First-principles data

When Y2RuAgC (P4/mmm) is calculated with DFT (PBEsol), the electronic DOS in a window of about ±0.4 eV centered on the Fermi energy is 0.459 states/eV per atom.
When the neutral tin self-interstitial in Ba3SnN (Pm-3m) (supercell of 40 atoms) is calculated with HLE17, the electronic DOS in a window of about ±0.4 eV centered on the Fermi energy is 0.867 states/eV per atom.
We ran WC on a neutral Rh vacancy in Ti4RhPd (P4/mmm) (54-atom cell) and found that its electronic DOS in a window of about ±0.4 eV centered on the Fermi energy is 0.770 states/eV per atom.
When Y5Ni2Te (Fmmm) is calculated with DFT-LDA, the electronic DOS in a window of about ±0.4 eV centered on the Fermi energy is 1.037 states/eV per atom.
We ran r2SCAN+rVV10 on zirconium on the titanium site (15-fold site) in Ti3PtO (I4/mcm) (16.7% Zr doping) and found that its electronic DOS in a window of about ±0.4 eV centered on the Fermi energy is 0.920 states/eV per atom.
We ran r2SCAN+rVV10 on the neutral scandium self-interstitial in Sc6Sb2P (P-62m) (supercell of 27 atoms) and found that its electronic DOS in a window of about ±0.4 eV centered on the Fermi energy is 0.866 states/eV per atom.
We ran optB88-vdW on a neutral missing iridium atom in La3IrAu (Cmcm) (supercell of 30 atoms) and found that its electronic DOS in a window of about ±0.4 eV centered on the Fermi energy is 1.127 states/eV per atom.
We ran DFT (PBEsol) on palladium on the platinum site (4-fold site) in Ca2Pt3AlSi4 (C222) (1 out of 9) and found that its electronic DOS in a window of about ±0.4 eV centered on the Fermi energy is 0.353 states/eV per atom.
When strontium on the barium site in BaCd2 (Imma) (1 out of 8) is calculated with vdW-DF3-opt1, the electronic DOS in a window of about ±0.4 eV centered on the Fermi energy is 0.782 states/eV per atom.
We ran optB88-vdW on zinc on the iridium site (site 2 of 3) in Ir3Co4Pt (P4mm) (16.7% Zn doping) and found that its electronic DOS in a window of about ±0.4 eV centered on the Fermi energy is 1.280 states/eV per atom, its spin polarization ratio near the Fermi energy is -24.80 %, its total spin magnetic moment of the cell is 10.96 μ_B and its maximum local spin moment is 1.651 μ_B.
When neutral nitrogen at an interstitial site in TiWAl6 (C2/m) (supercell of 24 atoms) is calculated with LAK, the electronic DOS in a window of about ±0.4 eV centered on the Fermi energy is 0.286 states/eV per atom.
We ran DFT (PBEsol) on a neutral missing antimony atom (site 1 of 2) in La8Sb5Te (I-4) (supercell of 28 atoms) and found that its electronic DOS in a window of about ±0.4 eV centered on the Fermi energy is 0.999 states/eV per atom.
We ran DFT (PBEsol) on aluminum on the tin site (4-fold site) in Ca2Pt4ZnSn3 (C222) (1 out of 9) and found that its electronic DOS in a window of about ±0.4 eV centered on the Fermi energy is 0.492 states/eV per atom.
When a neutral Ba vacancy in BaCaMg (I4mm) (27-atom cell) is calculated with r2SCAN meta-GGA, the electronic DOS in a window of about ±0.4 eV centered on the Fermi energy is 1.037 states/eV per atom.
We ran HISS on BaAg6P2 (P4/mmm) and found that its electronic DOS in a window of about ±0.4 eV centered on the Fermi energy is 0.166 states/eV per atom.
When a neutral scandium antisite on the copper site in Sc2ZrNiCu2Al3 (Amm2) (supercell of 36 atoms) is calculated with DFT (PBEsol), the electronic DOS in a window of about ±0.4 eV centered on the Fermi energy is 0.710 states/eV per atom.